Simulation summary

DFT-LDA gives ruthenium at the aluminum position in H-phase AlCTi₂ (1 out of 8) a density of states within about 0.4 eV of the Fermi level of 0.564 states/eV per atom.

r²SCAN+rVV10 gives triclinic F₂NiS₅Se (space group P1) a calculated band gap of 0.95 eV.

r²SCAN+D3(BJ) gives the (0 0 1) face of cubic calcium nitride fluoride (Ca₂NF) (space group Fd-3m) (t_film = 7.4 Å) an electron affinity of 1.39 eV.

r²SCAN+rVV10 gives CrSnO4 (space group I-4m2) a magnetic moment of 0.33 μB/atom.

DFT (PBEsol) predicts that monoclinic Al₈CePd₂ (space group C2/m) has a magnetic moment of 0.05 μB/atom.

HSE06 hybrid DFT predicts that hexagonal C₂GaZnZr₄ (space group P-6m2) has a density of states within about 0.2 eV of the Fermi level of 0.427 states/eV per atom.

DFT (PBEsol) gives KScTeS (space group C2/m) a formation energy of -1.47 eV/atom.

r2SCAN meta-GGA gives monoclinic Al₃As₂BP₂ (space group Cm) a volume of 19.3 Å³/atom.

DFT-LDA gives orthorhombic IO₂PbSb (space group Cmcm) a hole mass (harmonic mean over directions) of 0.855 m_e.

rVV10 gives sodium at the lithium position in triclinic LiO₈ (space group P-1) (1 out of 4) a density of states within about 0.4 eV of the Fermi level of 0.342 states/eV per atom.

HSE06 hybrid DFT predicts that the (1 0 0) face of tetragonal Mo₄Zr (space group I4/m) (t_film = 7.2 Å) has a calculated band gap of 0.00 eV.

PET-OMat-S (machine-learned potential) predicts that Cr2Rh3 (space group I4/mmm) has an elastic constant C44 of 154.4 GPa, a Poisson's ratio (Hill average) of 0.228, a longitudinal speed of sound in a polycrystal of 5.782 km/s, a transverse speed of sound in a polycrystal of 3.431 km/s and an elastic Debye temperature of 479.2 K.

WC predicts that the (11-20) face of rhombohedral La₂O₆PtZn (space group R-3) (t_film = 5.7 Å) has an electron affinity of 4.74 eV.

r²SCAN+rVV10 gives the neutral tungsten vacancy (next to 4 S and 2 Se) in monoclinic NbS₈Se₂W₄ (space group Cm) (30-atom cell, μ_i = μ_i(pure element)) a formation energy of 5.80 eV.

v2-sregTM predicts that phosphorus at the selenium position in cubic CuSeTe (space group P2₁3) (x_P = 12.5%) has a density of states within about 0.4 eV of the Fermi level of 0.622 states/eV per atom.

SevenNet-l3i5 (machine-learned potential) gives the (0 0 1) face of monoclinic PtRhSr₄ (space group C2/c) (t_film = 8.3 Å) a surface energy of 0.33 J/m2.

MACE-MPA-0 (machine-learned potential) gives triclinic Se₆TiZr (space group P-1) (remark: doubtful: it includes the strain energy of another functional's geometry) a formation energy of -0.92 eV/atom.

DFT (PBEsol) gives the (0 0 1) face of tetragonal ScSiTi (space group P4/nmm) (t_film = 7.2 Å) a surface energy of 1.12 J/m2.

r2SCAN meta-GGA gives Pd3AuSn (space group C2/c) a lattice constant a of 4.765 Å, a lattice constant b of 14.87 Å, a lattice constant c of 4.779 Å, a density of 12.85 g/cm³, a mean distance to the nearest neighbour of 2.770 Å and a β of the conventional cell of 104.2 °.

HISS predicts that the (10-11) face of trigonal Ag₂SrTe₂ (space group P-3m1) (t_film = 3.5 Å) has a calculated smallest direct gap of 2.094 eV.

DFT-LDA gives orthorhombic LaTiO3 (space group Pnma) a density of states within about 0.4 eV of the Fermi level of 0.474 states/eV per atom.

DFT (PBEsol) predicts that a (110) film of MoNb₈ (~14 Å thick, outermost Nb replaced by Ti) has a density of states within about 0.2 eV of the Fermi level of 1.457 states/eV per atom, a spin polarisation near the Fermi level of 8.70 % and a largest spin moment on one atom of 0.669 μB.

HSE06 hybrid DFT gives arsenic at the germanium position (site 2 of 6) in monoclinic CGe₆Si₅ (space group Pm) (1 out of 12) a substitution energy of 0.14 eV.

DFT (PBEsol) predicts that In substituting for Pt in Pt2B (space group P63/mmc) (1 in 16) has a substitution energy of -0.06 eV.